Computed values

* InLiO in P4/mmm, #123: DFT-LDA mean density of states in a window of roughly ±0.2 eV centred on E<sub>F</sub> 0.148 states/eV per atom
* WMo in Cmmm, +4.5% biaxial strain in the (010) plane, other dimensions held: DFT (PBE) mean density of states in a window of roughly ±0.2 eV centred on E<sub>F</sub> 0.572 states/eV per atom, average band velocity magnitude at E<sub>F</sub> 7.139 10⁵ m/s, strain energy per atom 112.0 meV/atom, average in-plane normal stress (+ tensile, − compressive) 23.26 GPa
* Cu<sub>2</sub>GeO<sub>4</sub> in I-42m, #121: r2SCAN+rVV10 mean density of states in a window of roughly ±0.2 eV centred on E<sub>F</sub> 0.395 states/eV per atom
* Cs in Fm-3m, #225: DFT (PBEsol) mean density of states in a window of roughly ±0.2 eV centred on E<sub>F</sub> 1.248 states/eV per atom, average band velocity magnitude at E<sub>F</sub> 5.400 10⁵ m/s, Voigt–Reuss–Hill shear modulus 0.81 GPa, VRH Young's modulus 2.15 GPa, single-crystal elastic constant C11 2.44 GPa, single-crystal elastic constant C12 1.88 GPa; vs experiment: Cs (A2 (bcc), Im-3m): shear modulus 0.647 GPa; Cs (bcc, Im-3m): Young's modulus 1.69 GPa
* CuAl<sub>2</sub> in I4/mmm, #139: DFT-LDA mean density of states in a window of roughly ±0.2 eV centred on E<sub>F</sub> 0.374 states/eV per atom
* Hf2Ta2NbC5 in R-3m, +2% biaxial strain in the (0001) plane, other dimensions held: DFT (PBE) mean density of states in a window of roughly ±0.2 eV centred on E<sub>F</sub> 0.261 states/eV per atom, strain energy per atom 19.57 meV/atom, average in-plane normal stress (+ tensile, − compressive) 12.97 GPa
* SnGe<sub>7</sub> in Pmm2, #25: DFT (PBE) mean density of states in a window of roughly ±0.2 eV centred on E<sub>F</sub> 0.043 states/eV per atom
* TaNbN<sub>2</sub> in Pmmn, #59, at 10 GPa: WC mean density of states in a window of roughly ±0.2 eV centred on E<sub>F</sub> 0.410 states/eV per atom
* ThNi2 in P6/mmm, on the lattice of ThCu2: DFT (PBEsol) mean density of states in a window of roughly ±0.2 eV centred on E<sub>F</sub> 1.179 states/eV per atom, average band velocity magnitude at E<sub>F</sub> 2.612 10⁵ m/s, maximum local spin moment 0.000 μB
* GaAl in P-3m1, +3.6% biaxial strain in the (0001) plane, other dimensions held: DFT-LDA mean density of states in a window of roughly ±0.2 eV centred on E<sub>F</sub> 0.413 states/eV per atom
* L21 Rh<sub>2</sub>CuSn: DFT (PBEsol) mean density of states in a window of roughly ±0.2 eV centred on E<sub>F</sub> 0.392 states/eV per atom, average band velocity magnitude at E<sub>F</sub> 5.169 10⁵ m/s
* LaFeSe<sub>3</sub> in Pm-3m, #221, on the lattice of LaFeS3: DFT-LDA mean density of states in a window of roughly ±0.2 eV centred on E<sub>F</sub> 1.056 states/eV per atom, DOS spin polarization near E<sub>F</sub> -60.36 %, maximum local spin moment 1.303 μB
* Pd3GaBiS2 in R-3m, +1.5% biaxial strain in the (10-10) plane: DFT (PBE) mean density of states in a window of roughly ±0.2 eV centred on E<sub>F</sub> 0.428 states/eV per atom, strain energy per atom 1.912 meV/atom, average in-plane normal stress (+ tensile, − compressive) 1.158 GPa
* cubic BaMoO<sub>3</sub>, +1% biaxial strain in the (110) plane: rev-vdW-DF2 (remark: doubtful: the k-mesh, or the interpolation on it, may be too coarse) mean density of states in a window of roughly ±0.2 eV centred on E<sub>F</sub> 0.402 states/eV per atom
* HfTiSSe<sub>3</sub> in P3m1, #156: PBE+D3(BJ) (remark: doubtful) mean density of states in a window of roughly ±0.2 eV centred on E<sub>F</sub> 0.186 states/eV per atom
* MoReP<sub>2</sub>Cl<sub>2</sub> in P-6m2, #187: DFT-LDA mean density of states in a window of roughly ±0.2 eV centred on E<sub>F</sub> 0.845 states/eV per atom